SiO2 with an amorphous structure, one CH4 molecule, site of lowest insertion energy in one supercell, nearest atom of the unperturbed glass 3.24 Å from its center, tightest contact H–O 2.65 Å, thermal motion neglected | r2SCAN+rVV10 (remark: a learned potential made the glass) | harmonic wavenumber ν̃ of the 7th highest guest mode in a rigid glass matrix: 1320 cm^-1 | harmonic wavenumber ν̃ of the 8th highest guest mode in a rigid glass matrix: 1310 cm^-1 | harmonic wavenumber ν̃ of the 9th highest guest mode in a rigid glass matrix: 1310 cm^-1 | harmonic wavenumber ν̃ of the 10th highest guest mode in a rigid glass matrix: 200 cm^-1 | harmonic wavenumber ν̃ of the 11th highest guest mode in a rigid glass matrix: 150 cm^-1 | harmonic wavenumber ν̃ of the 12th highest guest mode in a rigid glass matrix: 130 cm^-1
amorphous carbon hydrogenated to 36 at.% H (model composition C96H54), one Xe atom, site of lowest insertion energy in one supercell, nearest atom of the unperturbed glass 2.33 Å from its center, tightest contact Xe–H 2.45 Å, thermal motion neglected | r2SCAN+rVV10 (remark: the glass is a bond-switching model) | ω_harm of the guest (highest mode, fixed host): 130 cm^-1 | 2nd highest harmonic frequency from the guest-only partial Hessian: 100 cm^-1 | 3rd highest harmonic normal-mode frequency of the gas species with the glass network fixed: 80 cm^-1
a-SiCN:H with 21 at.% H (modeled as Si46N32C26H28), one He atom, site of lowest insertion energy in one supercell, nearest atom of the unperturbed glass 2.59 Å from its center, tightest contact He–H 2.59 Å, thermal motion neglected | r2SCAN+rVV10 (remark: the glass is a bond-switching model) | ω_harm of the guest (highest mode, fixed host): 90 cm^-1 | 2nd highest harmonic frequency from the guest-only partial Hessian: 60 cm^-1
a-SiCN:H with 39 at.% H (modeled as Si36N22C28H54), one CH4 molecule, site of lowest insertion energy in one supercell, nearest atom of the unperturbed glass 2.88 Å from its center, tightest contact H–H 2.37 Å, thermal motion neglected | r2SCAN+rVV10 (remark: the glass is a bond-switching model) | ω_harm of the guest (highest mode, fixed host): 3120 cm^-1 | 2nd highest harmonic frequency from the guest-only partial Hessian: 3110 cm^-1 | 3rd highest harmonic normal-mode frequency of the gas species with the glass network fixed: 3100 cm^-1 | harmonic wavenumber ν̃ of the 4th highest guest mode in a rigid glass matrix: 2980 cm^-1 | harmonic wavenumber ν̃ of the 5th highest guest mode in a rigid glass matrix: 1550 cm^-1 | harmonic wavenumber ν̃ of the 6th highest guest mode in a rigid glass matrix: 1540 cm^-1
organosilicate glass (SiCOH) with CH2 as a quarter of its bridges (modelled as Si32C16O48H32), one NO molecule, at one cell's lowest site, centred 2.59 Å from the nearest atom of the undisturbed glass, closest contact O to H 2.57 Å, at rest | r2SCAN+rVV10 (remark: the glass is a bond-switching model; the search can miss sites where the gas takes an electron or reacts; a lower site may be missing) | ω_harm of the guest (highest mode, fixed host): 1980 cm^-1 | 2nd highest harmonic frequency from the guest-only partial Hessian: 100 cm^-1 | 3rd highest harmonic normal-mode frequency of the gas species with the glass network fixed: 100 cm^-1 | harmonic wavenumber ν̃ of the 4th highest guest mode in a rigid glass matrix: 90 cm^-1 | harmonic wavenumber ν̃ of the 5th highest guest mode in a rigid glass matrix: 50 cm^-1 | harmonic wavenumber ν̃ of the 6th highest guest mode in a rigid glass matrix: 40 cm^-1
Si3N4 with an amorphous structure, one Kr atom, site of lowest insertion energy in one supercell, nearest atom of the unperturbed glass 2.24 Å from its center, tightest contact Kr–N 2.58 Å, thermal motion neglected | r2SCAN+rVV10 (remark: a learned potential made the glass) | ω_harm of the guest (highest mode, fixed host): 230 cm^-1 | 2nd highest harmonic frequency from the guest-only partial Hessian: 180 cm^-1 | 3rd highest harmonic normal-mode frequency of the gas species with the glass network fixed: 130 cm^-1
methylated silica glass (SiCOH) with three Si atoms for every two methyl groups (simulation cell Si27C18O45H54), one CO2 molecule, site of lowest insertion energy in one supercell, nearest atom of the unperturbed glass 2.54 Å from its center, tightest contact O–H 2.63 Å, thermal motion neglected | r2SCAN+rVV10 (remark: the glass is a bond-switching model) | harmonic wavenumber ν̃ of the 7th highest guest mode in a rigid glass matrix: 80 cm^-1 | harmonic wavenumber ν̃ of the 8th highest guest mode in a rigid glass matrix: 60 cm^-1 | harmonic wavenumber ν̃ of the 9th highest guest mode in a rigid glass matrix: 40 cm^-1
organosilicate glass (SiCOH) with one methyl group to each Si (modelled as Si22C22O33H66), one CH4 molecule, at one cell's lowest site, centred 2.81 Å from the nearest atom of the undisturbed glass, closest contact H to H 2.43 Å, at rest | r2SCAN+rVV10 (remark: the glass is a bond-switching model) | harmonic wavenumber ν̃ of the 13th highest guest mode in a rigid glass matrix: 90 cm^-1 | harmonic wavenumber ν̃ of the 14th highest guest mode in a rigid glass matrix: 80 cm^-1
Si4O5N2 with an amorphous structure, one Kr atom, site of lowest insertion energy in one supercell, nearest atom of the unperturbed glass 3.15 Å from its center, tightest contact Kr–O 3.20 Å, thermal motion neglected | r2SCAN+rVV10 (remark: a learned potential made the glass) | ω_harm of the guest (highest mode, fixed host): 70 cm^-1 | 2nd highest harmonic frequency from the guest-only partial Hessian: 60 cm^-1 | 3rd highest harmonic normal-mode frequency of the gas species with the glass network fixed: 50 cm^-1
amorphous HfSiO4, one H2 molecule, at one cell's lowest site, centred 2.73 Å from the nearest atom of the undisturbed glass, closest contact H to O 2.54 Å, at rest | r2SCAN+rVV10 (remark: a learned potential made the glass) | ω_harm of the guest (highest mode, fixed host): 4270 cm^-1 | 2nd highest harmonic frequency from the guest-only partial Hessian: 510 cm^-1 | 3rd highest harmonic normal-mode frequency of the gas species with the glass network fixed: 280 cm^-1 | harmonic wavenumber ν̃ of the 4th highest guest mode in a rigid glass matrix: 250 cm^-1 | harmonic wavenumber ν̃ of the 5th highest guest mode in a rigid glass matrix: 210 cm^-1
fluorine-doped silicate glass (SiOF) with 7 at% F (Si36F8O68 supercell), one HF molecule, saddle-point configuration at one amorphous cell's Si6O6 ring bottleneck, nearest atom 2.26 Å from the center in the gas-free matrix, minimum penetrant–matrix distance H–O 1.56 Å | r2SCAN+rVV10 (remark: the glass is a bond-switching model) | ω_harm of the guest (highest mode, fixed host): 3470 cm^-1 | 2nd highest harmonic frequency from the guest-only partial Hessian: 820 cm^-1 | 3rd highest harmonic normal-mode frequency of the gas species with the glass network fixed: 680 cm^-1 | harmonic wavenumber ν̃ of the 4th highest guest mode in a rigid glass matrix: 310 cm^-1 | harmonic wavenumber ν̃ of the 5th highest guest mode in a rigid glass matrix: 220 cm^-1
GeS2 with an amorphous structure, one H2 molecule, site of lowest insertion energy in one supercell, nearest atom of the unperturbed glass 3.26 Å from its center, tightest contact H–S 3.18 Å, thermal motion neglected | r2SCAN+rVV10 (remark: a learned potential made the glass) | ω_harm of the guest (highest mode, fixed host): 4350 cm^-1 | 2nd highest harmonic frequency from the guest-only partial Hessian: 230 cm^-1 | 3rd highest harmonic normal-mode frequency of the gas species with the glass network fixed: 220 cm^-1 | harmonic wavenumber ν̃ of the 4th highest guest mode in a rigid glass matrix: 150 cm^-1 | harmonic wavenumber ν̃ of the 5th highest guest mode in a rigid glass matrix: 130 cm^-1
InGaZnO4 with an amorphous structure, one H2O molecule, site of lowest insertion energy in one supercell, nearest atom of the unperturbed glass 2.07 Å from its center, tightest contact H–O 1.62 Å, thermal motion neglected | r2SCAN+rVV10 (remark: a learned potential made the glass; for the intact gas, which may also react with the glass) | ω_harm of the guest (highest mode, fixed host): 3250 cm^-1 | 2nd highest harmonic frequency from the guest-only partial Hessian: 2800 cm^-1 | 3rd highest harmonic normal-mode frequency of the gas species with the glass network fixed: 1560 cm^-1 | harmonic wavenumber ν̃ of the 4th highest guest mode in a rigid glass matrix: 1070 cm^-1 | harmonic wavenumber ν̃ of the 5th highest guest mode in a rigid glass matrix: 1030 cm^-1 | harmonic wavenumber ν̃ of the 6th highest guest mode in a rigid glass matrix: 670 cm^-1
hydrogenated amorphous silicon carbide (SiC:H) with 42% H (modelled as Si40C44H60), one N2 molecule, at one cell's bottleneck, in a ring of 9 Si and 9 C atoms, centred 1.45 Å from the nearest atom of the undisturbed glass, closest contact N to H 1.95 Å, at the transition state | r2SCAN+rVV10 (remark: the glass is a bond-switching model) | ω_harm of the guest (highest mode, fixed host): 2380 cm^-1 | 2nd highest harmonic frequency from the guest-only partial Hessian: 340 cm^-1 | 3rd highest harmonic normal-mode frequency of the gas species with the glass network fixed: 330 cm^-1 | harmonic wavenumber ν̃ of the 4th highest guest mode in a rigid glass matrix: 230 cm^-1 | harmonic wavenumber ν̃ of the 5th highest guest mode in a rigid glass matrix: 210 cm^-1
HfO2 with an amorphous structure, one Kr atom, saddle-point configuration at one amorphous cell's Hf4O4 ring bottleneck, nearest atom 1.99 Å from the center in the gas-free matrix, minimum penetrant–matrix distance Kr–O 2.47 Å | r2SCAN+rVV10 (remark: a learned potential made the glass; bonds of the glass change; a lower path may be missing) | ω_harm of the guest (highest mode, fixed host): 270 cm^-1 | 2nd highest harmonic frequency from the guest-only partial Hessian: 260 cm^-1
amorphous Ta2O5, one H2O molecule, at one cell's bottleneck, in a ring of 6 Ta and 6 O atoms, centred 0.98 Å from the nearest atom of the undisturbed glass, closest contact H to O 1.75 Å, at the transition state | r2SCAN+rVV10 (remark: a learned potential made the glass; bonds of the glass change; for the intact gas, which may also react with the glass; a lower path may be missing; the top is approximate, as no saddle converged) | harmonic wavenumber ν̃ of the 7th highest guest mode in a rigid glass matrix: 430 cm^-1 | harmonic wavenumber ν̃ of the 8th highest guest mode in a rigid glass matrix: 220 cm^-1
Al2SiO5 with an amorphous structure, one He atom, site of lowest insertion energy in one supercell, nearest atom of the unperturbed glass 2.5 Å from its center, tightest contact He–O 2.65 Å, thermal motion neglected | r2SCAN+rVV10 (remark: a learned potential made the glass; bonds of the glass change; counted from a lower form of the glass) | ω_harm of the guest (highest mode, fixed host): 290 cm^-1 | 2nd highest harmonic frequency from the guest-only partial Hessian: 210 cm^-1 | 3rd highest harmonic normal-mode frequency of the gas species with the glass network fixed: 130 cm^-1
Si30C10O55H30 model of organosilicate glass (SiCOH) with a methyl-to-silicon ratio of 1:3, one H2 molecule, at one cell's bottleneck, in a ring of 11 Si and 11 O atoms, centred 1.76 Å from the nearest atom of the undisturbed glass, closest contact H to H 2.01 Å, at the transition state | r2SCAN+rVV10 (remark: the glass is a bond-switching model) | ω_harm of the guest (highest mode, fixed host): 4450 cm^-1 | 2nd highest harmonic frequency from the guest-only partial Hessian: 670 cm^-1 | 3rd highest harmonic normal-mode frequency of the gas species with the glass network fixed: 380 cm^-1 | harmonic wavenumber ν̃ of the 4th highest guest mode in a rigid glass matrix: 260 cm^-1 | harmonic wavenumber ν̃ of the 5th highest guest mode in a rigid glass matrix: 120 cm^-1
phosphosilicate glass (P/Si molar ratio 0.125, simulated as Si32P4O74), one Kr atom, at the saddle point of the bottleneck found in one amorphous cell, encircled by 7 Si, 2 P and 9 O atoms, centered 1.93 Å from the closest unperturbed network atom, Kr and O making the closest contact at 2.66 Å | r2SCAN+rVV10 (remark: the glass is a bond-switching model) | ω_harm of the guest (highest mode, fixed host): 190 cm^-1 | 2nd highest harmonic frequency from the guest-only partial Hessian: 120 cm^-1
non-crystalline SiOCN with 11 atom % H (represented by Si40O40N18C10H14), one CH4 molecule, site of lowest insertion energy in one supercell, nearest atom of the unperturbed glass 2.94 Å from its center, tightest contact H–H 2.45 Å, thermal motion neglected | r2SCAN+rVV10 (remark: the glass is a bond-switching model) | ω_harm of the guest (highest mode, fixed host): 3130 cm^-1 | 2nd highest harmonic frequency from the guest-only partial Hessian: 3110 cm^-1 | 3rd highest harmonic normal-mode frequency of the gas species with the glass network fixed: 3110 cm^-1 | harmonic wavenumber ν̃ of the 4th highest guest mode in a rigid glass matrix: 2990 cm^-1 | harmonic wavenumber ν̃ of the 5th highest guest mode in a rigid glass matrix: 1550 cm^-1 | harmonic wavenumber ν̃ of the 6th highest guest mode in a rigid glass matrix: 1540 cm^-1
ZrO2 with an amorphous structure, one Ar atom, saddle-point configuration at one amorphous cell's Zr5O5 ring bottleneck, nearest atom 1.39 Å from the center in the gas-free matrix, minimum penetrant–matrix distance Ar–O 2.55 Å | r2SCAN+rVV10 (remark: a learned potential made the glass; bonds of the glass change; a lower path may be missing) | ω_harm of the guest (highest mode, fixed host): 280 cm^-1 | 2nd highest harmonic frequency from the guest-only partial Hessian: 220 cm^-1
borophosphosilicate glass with three B and two P to 14 Si (modelled as Si28B6P4O75), one N2 molecule, at one cell's lowest site, centred 2.88 Å from the nearest atom of the undisturbed glass, closest contact N to O 2.84 Å, at rest | r2SCAN+rVV10 (remark: the glass is a bond-switching model) | ω_harm of the guest (highest mode, fixed host): 2490 cm^-1 | 2nd highest harmonic frequency from the guest-only partial Hessian: 150 cm^-1 | 3rd highest harmonic normal-mode frequency of the gas species with the glass network fixed: 150 cm^-1 | harmonic wavenumber ν̃ of the 4th highest guest mode in a rigid glass matrix: 100 cm^-1 | harmonic wavenumber ν̃ of the 5th highest guest mode in a rigid glass matrix: 80 cm^-1 | harmonic wavenumber ν̃ of the 6th highest guest mode in a rigid glass matrix: 50 cm^-1
amorphous silicon oxycarbide with 9% C and no H (modelled as Si42C10O64), one Ne atom, at one cell's lowest site, centred 2.92 Å from the nearest atom of the undisturbed glass, closest contact Ne to O 2.93 Å, at rest | r2SCAN+rVV10 (remark: the glass is a bond-switching model) | ω_harm of the guest (highest mode, fixed host): 90 cm^-1 | 2nd highest harmonic frequency from the guest-only partial Hessian: 60 cm^-1 | 3rd highest harmonic normal-mode frequency of the gas species with the glass network fixed: 40 cm^-1
HfAl2O5 with an amorphous structure, one He atom, site of lowest insertion energy in one supercell, nearest atom of the unperturbed glass 2.24 Å from its center, tightest contact He–O 2.31 Å, thermal motion neglected | r2SCAN+rVV10 (remark: a learned potential made the glass) | ω_harm of the guest (highest mode, fixed host): 430 cm^-1 | 2nd highest harmonic frequency from the guest-only partial Hessian: 330 cm^-1 | 3rd highest harmonic normal-mode frequency of the gas species with the glass network fixed: 290 cm^-1